Computed values

* AgAsSe2 in R-3m: r2SCAN + SOC (remark: The undoped crystal's own electrons and holes change the coefficient by 10 μV/K or more up to 10¹⁹ per cm³ at 300 K, up to 10²⁰ at 600 K and up to 10²⁰ at 900 K, and the second set's often at heavier doping and lower temperature too. Those values, of which some even have their sign reversed, hang on the gap, and on giving electrons and holes the same relaxation time. r2SCAN usually makes a gap too narrow. HSE06 gives these bands a gap of 0.36 eV) intrinsic Seebeck coefficient at 300 K -39 μV/K, intrinsic Seebeck coefficient at 600 K -20 μV/K, intrinsic Seebeck coefficient at 900 K -21 μV/K